First-principles data

1. P in place of one Co atom in the top plane of the ferromagnetic Co(0001) surface: RPBE on rescaled rev-vdW-DF2 geometries (remark: the same calculation in rev-vdW-DF2 missed its lab check on pure metals) substitution energy (P taken from gaseous PH3 minus 3/2 H2, Co returned to ferromagnetic solid Co) -1.30 eV, segregation energy (from the like site 4.0 Å deep, negative if this site is favored) -1.00 eV
2. bixbyite In<sub>2</sub>O<sub>3</sub>, S<sub>O</sub> center, charge +3, spin 1/2, about C1 symmetry, nucleus: In with 5 O at 2.07 to 2.20 Å and 1 S at 2.61 Å, 2.61 Å from the atom with the most spin: r2SCAN on HSE06 geometries (remark: this charge is never the stable one; the isotropic part lacks core polarization) isotropic ¹¹⁵In hyperfine coupling a -69.9 MHz, axial ¹¹⁵In hyperfine coupling b (A∥ = a + 2b) -1.15 MHz
3. vacancy-compensated Lu-doped Pca2₁ HfO<sub>2</sub>, Lu on 6.25% of cation sites and vacancies on 1.56% of O sites, zero stress, single Hf<sub>30</sub>Lu<sub>2</sub>O<sub>63</sub> SQS, homogeneous polarization switching via Pbcm, O ions crossing the cation planes: HSE06 on r2SCAN+rVV10 geometries calculated band gap (at the transition state) 4.69 eV
4. bare Cu(111), reaction [CH3S]* + Ru(tmm)(CO)3 → [CH3S]Ru(tmm)(CO)2* + CO (Ru(tmm)(CO)3 = tricarbonyl(trimethylenemethane)ruthenium) at a full inhibitor layer of methanethiol (bound by MeSH → CH3S* + ½ H2; 6.1 per nm²), less one molecule per cell,, 1.48 nm² cell, gas at 10 Pa: transition-state theory on r2SCAN+rVV10 (remark: not checked against measurements; the separated products may be too high; with estimated vibrations) Arrhenius activation energy of desorption of the gaseous product (250 °C) 0.99 eV, log10 of the prefactor of desorption of the gaseous product in s⁻¹ (250 °C) 14.0, log10 of the rate constant of desorption of the gaseous product in s⁻¹ (250 °C) 4.5
5. reaction Al(N(CH3)3)* → Al* + N(CH3)3* on Rh(111) precovered with 11.9 AlF per nm², periodic surface cell of 1.01 square nanometres: rev-vdW-DF2 (remark: this method missed its lab check on clean surfaces' barriers; the layer rearranges into a higher form than its reference, and a lower one may exist; the search may have missed a lower arrangement of the layer; only an estimate, as no saddle converged) activation barrier from the adsorbed reactant 0.35 eV, reverse activation barrier from the separately adsorbed products 0.23 eV
6. Si-doped Pbcn HfO<sub>2</sub> (6.25 cat.% Si), unstressed, disorder represented by a single Hf<sub>30</sub>Si<sub>2</sub>O<sub>64</sub> quasirandom cell: DFT-PBEsol (remark: not checked against measurements) energy relative to the polar Pca21 phase 23.7 meV per formula unit
7. P6_3mc GaN, film orientation (0001), biaxial strain ε = 0%: r2SCAN+rVV10 volume per cation site 22.61 Å³, c/a ratio 1.629, mean internal parameter u 0.3767, mean in-plane stress (positive if tensile) -0.1 GPa
8. ZrO<sub>2</sub> in the amorphous state, one H2 molecule, at rest in the lowest-energy site of one cell, centered 2.37 Å from the nearest atom of the pristine glass, shortest contact H–O 2.31 Å: r2SCAN+rVV10 (remark: a learned potential made the glass; for the intact gas, which may also react with the glass) Bader charge of the molecule -0.01 e, bond length in the molecule 0.754 Å, largest displacement of an atom of the glass 0.14 Å, strain energy of the glass 0.05 eV
9. ZrO<sub>2</sub>:Y,Sc (P21/c monoclinic), Y on 6.25% and Sc on 6.25% of cation sites, compensating vacancies on 3.12% of O sites, unstressed, disorder represented by a single Zr<sub>28</sub>Y<sub>2</sub>Sc<sub>2</sub>O<sub>62</sub> quasirandom cell: r2SCAN+rVV10 (remark: not checked against measurements) mean optical permittivity 4.72
10. reaction Ir(MeCp)(chd)* → Ir(cyclo[CH2CHCHCHCHCH])(MeCp)* + H* on Ir(111), chd: 1,3-cyclohexadiene: r2SCAN+rVV10//rev-vdW-DF2 (remark: this method puts whole depositions too far uphill) reaction energy (each species adsorbed separately) -3.16 eV
11. oxygen vacancy in amorphous In–Ga–Zn–O (In:Ga:Zn = 1:2:1), independent structural model 1 with 171 atoms: HSE06 + transition-state theory with r2SCAN prefactors (remark: a learned potential made the glass; not checked against measurements) log10 of the defect's diffusivity in cm²/s (charge +2, at 100 °C) -22.0, log10 of the defect's diffusivity in cm²/s (charge +2, at 200 °C) -17.4, log10 of the defect's diffusivity in cm²/s (charge +2, at 300 °C) -14.4, log10 of the defect's diffusivity in cm²/s (charge +2, at 400 °C) -12.4
12. amorphous In-Zn oxide (In:Zn = 1:3), Zn atom (bonded to 4 O; to 5 O without the defect; 2.62 Å from the defect) at interstitial H (charge -1; as a hydroxyl; nearest metals Zn at 2.2 Å, In at 2.4 Å, Zn at 2.5 Å, In at 2.6 Å and Zn at 2.6 Å): LAK on r2SCAN geometries (remark: such values missed their lab check; a learned potential made the glass; it may ionize in a larger cell; metals trap two of the electrons, and in HSE06 such forms are almost never as stable as charge +1; includes a lasting rearrangement of the glass) quadrupole coupling C_Q of ⁶⁷Zn -11.0 MHz